harmonic transition-state theory on r2SCAN+rVV10//rev-vdW-DF2 run on the reaction Ru(acac)3* → Ru(CH3C(O)CHC(CH2)O)(acac)2* + H* on Ru(10-15) precovered with 10.6 B per nm², 1.69 nm² cell, acac: acetylacetonate (remark: the same calculation in rev-vdW-DF2 missed its lab check on clean surfaces' barriers; the surface itself rearranges; the program warned about an electronic state; the search may have missed a lower arrangement of the layer; may be too fast, as any rise to the separated fragments isn't counted) finished: log10 of the forward rate constant in s⁻¹ (200 °C) = 9.4, log10 of the forward rate constant in s⁻¹ (300 °C) = 10.1, log10 of the forward rate constant in s⁻¹ (400 °C) = 10.5
harmonic transition-state theory on RPBE//rev-vdW-DF2 run on the reaction Ir(C2H4)2(Cp)* → Ir(C2H4)2* + (Cp)* on Ir(211) precovered with 7.7 O per nm², 1.82 nm² cell (remark: the barrier may be too high, as the path starts above the reactants' lowest state; a lower path may have been missed; DFT didn't follow the whole path; may be too fast, as any rise to the separated fragments isn't counted) finished: log10 of the forward rate constant in s⁻¹ (200 °C) = -6.5, log10 of the forward rate constant in s⁻¹ (300 °C) = -3.2, log10 of the forward rate constant in s⁻¹ (400 °C) = -1.0
harmonic transition-state theory on RPBE//rev-vdW-DF2 run on the reaction HBr* → Br* + H* on Si-terminated tetragonal MoSi2(112) precovered with 6.5 Br per nm², 1.24 nm² cell (remark: the surface itself rearranges; the layer has a lower arrangement that the search missed) finished: log10 of the forward rate constant in s⁻¹ (200 °C) = 2.1, log10 of the forward rate constant in s⁻¹ (300 °C) = 3.8, log10 of the forward rate constant in s⁻¹ (400 °C) = 5.1
harmonic transition-state theory on r2SCAN+rVV10//rev-vdW-DF2 run on Langmuir–Hinshelwood step Al(CH3CH(CH2)CH3)2* + RuF5* → Al(CH3CH(CH2)CH3)2F* + RuF4* on the Al-terminated RuAl(100) slab (remark: the same calculation in rev-vdW-DF2 missed its lab check on barriers; a lower minimum lies just before the saddle; only an estimate, as no saddle converged) finished: log10 of the forward rate constant in s⁻¹ (200 °C, per site at unit coverages) = 10.5, log10 of the forward rate constant in s⁻¹ (300 °C, per site at unit coverages) = 11.0, log10 of the forward rate constant in s⁻¹ (400 °C, per site at unit coverages) = 11.3
harmonic transition-state theory on optB88-vdW//rev-vdW-DF2 run on surface reaction AlCl2(ads) + NiCl2(ads) → AlCl3(ads) + NiCl(ads) on Al-terminated NiAl(100) (remark: the same calculation in rev-vdW-DF2 missed its lab check on barriers; the saddle has no imaginary mode on a rigid slab; the saddle is only one stage's, and another may be higher; DFT didn't follow the whole path) finished: log10 of the forward rate constant in s⁻¹ (200 °C, per site at unit coverages) = 9.5, log10 of the forward rate constant in s⁻¹ (300 °C, per site at unit coverages) = 10.1, log10 of the forward rate constant in s⁻¹ (400 °C, per site at unit coverages) = 10.5, log10 of the backward rate constant in s⁻¹ (300 °C, per site at unit coverages) = 8.6
harmonic transition-state theory on RPBE//rev-vdW-DF2 run on (CH3)2NNH2* decomposition into N(CH3)2* and NH2* on the Rh(111) surface carrying 1.9 acac groups per nm², 1.57 nm² cell, acac: acetylacetonate (remark: may be too fast, as any rise to the separated fragments isn't counted) finished: log10 of the forward rate constant in s⁻¹ (200 °C) = 10.4, log10 of the forward rate constant in s⁻¹ (300 °C) = 11.3, log10 of the forward rate constant in s⁻¹ (400 °C) = 11.9
harmonic transition-state theory on r2SCAN+rVV10//rev-vdW-DF2 run on SiH(CH3)3* → SiH(CH3)2* + CH3* on Mo(110) with 7.1 CH3/nm² preadsorbed, 1.12 nm² surface supercell (remark: the same calculation in rev-vdW-DF2 missed its lab check on clean surfaces' barriers; the layer rearranges into a higher form than its reference, and a lower one may exist; only an estimate, as no saddle converged; may be too fast, as any rise to the separated fragments isn't counted) finished: log10 of the forward rate constant in s⁻¹ (200 °C) = -11.8, log10 of the forward rate constant in s⁻¹ (300 °C) = -8.1, log10 of the forward rate constant in s⁻¹ (400 °C) = -5.5, log10 of the reaction probability per collision from the gas (300 °C, if the layer doesn't block it) = -20.7
harmonic transition-state theory on r2SCAN+rVV10//rev-vdW-DF2 run on the reaction Co(CH2CHCH2)(CO)3* → Co(CH2CHCH2)(CO)2* + CO* on Si-terminated CoSi2(111) precovered with 6.1 CH2CHCH2 per nm², 1.49 nm² cell (remark: the same calculation in rev-vdW-DF2 missed its lab check on clean surfaces' barriers; the surface itself rearranges; a lower path may have been missed; may be too fast, as any rise to the separated fragments isn't counted) finished: log10 of the forward rate constant in s⁻¹ (200 °C) = -2.2, log10 of the forward rate constant in s⁻¹ (300 °C) = 0.7, log10 of the forward rate constant in s⁻¹ (400 °C) = 2.8, log10 of the reaction probability per collision from the gas (300 °C, if the layer doesn't block it) = -10.8
harmonic transition-state theory on optB88-vdW//rev-vdW-DF2 run on SiH2I2* dissociation to SiHI2* and H* on the Ni/Si-terminated NiSi(111) surface at a preadsorbed CO coverage of 8.6 nm⁻², 1.16 nm² surface supercell (remark: the same calculation in rev-vdW-DF2 missed its lab check on clean surfaces' barriers; the surface itself rearranges; it may split as it lands; the layer rearranges into a higher form than its reference, and a lower one may exist; the barrier may be too low, as DFT didn't follow the whole path) finished: log10 of the forward rate constant in s⁻¹ (200 °C) = -8.8, log10 of the forward rate constant in s⁻¹ (300 °C) = -5.1, log10 of the forward rate constant in s⁻¹ (400 °C) = -2.5